an isolated pair of neutral Y and Cd atoms, lowest electronic state found, spin-unrestricted
functional: scalar-relativistic r2SCAN
excess of α over β electrons at an interatomic distance of 0.3 Å: 1
excess of α over β electrons at an interatomic distance of 0.35 Å: 3
excess of α over β electrons at an interatomic distance of 0.4 Å: 3
excess of α over β electrons at an interatomic distance of 0.45 Å: 3
excess of α over β electrons at an interatomic distance of 0.5 Å: 3
excess of α over β electrons at an interatomic distance of 0.6 Å: 5

amorphous oxide with a metal composition of In:Ga:Zn = 4:1:1, O atom (bonded to 3 In; to 4 In without the defect; 3.67 Å from the defect) at an O vacancy (charge 0; the missing O was bonded to 4 In; nearest metals In at 1.7 Å, In at 1.9 Å, In at 2.4 Å, In at 2.7 Å and In at 3.5 Å)
functional: LAK on r2SCAN geometries
remark: such values missed their lab check; a learned potential made the glass
NQCC C_Q for ¹⁷O: 2.17 MHz

amorphous Ta2O5 with 4.7 OH per nm², reaction O-[C3H9Si]* + Hf(NMe2)4 → O-Hf(NMe2)3* + [C3H9Si]NMe2 (Hf(NMe2)4 = tetrakis(dimethylamido)hafnium) at a full inhibitor layer of (dimethylamino)trimethylsilane (bound by SiMe3(NMe2) + H* → SiC3H9* + C2H7N; 3.9 per nm²), less one molecule per cell,, 1.27 nm² cell, gas at 10 Pa
functional: transition-state theory on rev-vdW-DF2//r2SCAN+rVV10
remark: not checked against measurements; from a constrained structure, not a true saddle; one patch of a glass that a learned potential made; the slab has a lower form; with estimated vibrations
log10 of the forward rate constant from the adsorbed state (s⁻¹) at 250 °C: -10.6

SiF3I* ⟶ SiF3* + I* dissociation on the mixed Ru/Si-terminated (110) facet of RuSi (CsCl type)
functional: harmonic transition-state theory on r2SCAN+rVV10//rev-vdW-DF2
remark: the same calculation in rev-vdW-DF2 missed its lab check on barriers
log10 of the forward rate constant in s⁻¹ at 200 °C: 8.7
log10 of the forward rate constant in s⁻¹ at 300 °C: 9.3
log10 of the forward rate constant in s⁻¹ at 400 °C: 9.8
lg(k_rev/s⁻¹) at 300 °C, site-normalised, unit coverages: -4.2
log10 of the fraction of gas-phase collisions with the surface that lead to reaction at 300 °C: -1.9

hydroxylated wurtzite ZnO(0001), with 5.6 bridging OH per nm², surface O atom (bonded to 2 H and Zn; donating an H bond to O, donating an H bond to S; 0.6 Å above the adsorbate-free surface's top heavy atom) beside reacted H2S (split into SH (on Zn) and H (on O)), coverage 0.92 per nm²
functional: r2SCAN on r2SCAN+rVV10 geometries
remark: the slab has an unscreened polarization field; other products may be lower
ground-state partial charge on O from Bader analysis: -1.35 e
Q_Bader of O (final state, incl. core-hole charge): -0.88 e

the CsCl-type RhAl(110) / about 10 Å of melt-quenched TaN / CsCl-type RhAl(110) junction, the lowest in energy of 3 small samples, listed from the bottom up, close-packed rows parallel
functional: DFT-PBEsol
remark: the same calculation in r2SCAN missed its lab check; a learned potential made the glass
unrelaxed work of separation at the weakest rigid cut: 2.89 J m-2
relaxed work of separation at the weakest unrelaxed cut: 2.11 J m-2
rigid work of separation (between the lower RhAl and the TaN): 2.89 J/m²
rigid work of separation (between the TaN and the upper RhAl): 4.16 J/m²

aqueous conversion of [Ti(C2H7O7P2)(OH)(H2O)3]²⁺ (octahedral, singlet, ligand bound by 2 phosphoryl O, protonated at alcohol O and phosphoryl O ×3) to [Ti(C2H6O7P2)(H2O)5]²⁺ (pentagonal bipyramidal, singlet, ligand bound by 2 phosphoryl O, protonated at alcohol O and phosphoryl O ×2), balanced by liquid water; ligand, in any protonation state: 1-hydroxyethane-1,1-diphosphonate
functional: LC-ωPBE-D3(BJ)/SMD//B3LYP-D4 with no outer waters
remark: not checked against measurements
ΔG°(25 °C): 54.3 kJ mol⁻¹

layered hexagonal (held flat) Al0.83Sc0.17N with compensating vacancies on 4.17% of the cation sites and compensating vacancies on 4.17% of the N sites, 0 GPa, Al38Sc8N46 quasirandom supercell, single configuration
functional: DFT-r2SCAN
remark: not checked against measurements
relative energy (wurtzite phase = 0): 86.8 meV per formula unit